First-principles data

Ta2Pt in I4/mmm, #139, (110) surface, t_film = 9.9 Å
functional: TM
remark: doubtful: it includes the strain energy of another functional's geometry
specific surface energy: 3.22 J/m²

In5Al3As8 in R3m, Sn substituting for Al (site 1 of 3), 1 in 9
functional: DFT-r2SCAN
remark: doubtful
total magnetization of the cell: 0.375 μ_B
largest atomic spin magnetic moment: 0.058 μ_B

Hf2Sn in I4/mmm, #139
functional: mBEEF
DOS within ~0.2 eV of EF: 0.511 states/eV per atom
mean carrier speed at the Fermi energy: 3.454 10⁵ m/s

RbSnCl2I in P-1, #2, neutral He(i) center, supercell size: 30 atoms, reference: pure elements
functional: DFT-PBEsol
defect formation energy: 0.17 eV

CsMgBr3 in P63/mmc, (10-10) surface, 6.5 Å film
functional: GW (G0W0@r2SCAN)
remark: doubtful
calculated electronic band gap: 7.37 eV

Li2B2S5 in Cmcm, C substituting for B, 1 in 8
functional: DFT-HSE06
calculated widest band gap in the vicinity of the Fermi level: 1.587 eV
calculated HOMO-LUMO gap: 1.587 eV
total magnetization of the cell: 1 μ_B
largest atomic spin magnetic moment: 0.390 μ_B

Ca2Bi2Se5 in P-3m1, #164, Lu(Ca) center, 1 out of 8
functional: PBEsol+D3(BJ)
remark: doubtful: it includes the strain energy of another functional's geometry
substitutional energy: 0.96 eV

SbSeCl, I substituting for Se in a sheet, 1 in 10
functional: DFT-PBEsol
work function Φ: 4.71 eV

Ga7P2As3Sb2 in P1, #1
functional: r2SCAN+rVV10
calculated widest band gap in the vicinity of the Fermi level: 0.599 eV
calculated HOMO-LUMO gap: 0.599 eV

BaZn3P3 in Pm-3n, #223, Cd(Zn) center, 1 out of 12
functional: DFT-r2SCAN
substitutional energy: 0.61 eV

Ti2Pt3 in Cmcm, #63
functional: MACE-MPA-0 (machine-learned potential)
V/N: 15.8 Å3/atom

TiRu4Si3 in Pmmm
functional: DFT-r2SCAN
V/N: 12.9 Å3/atom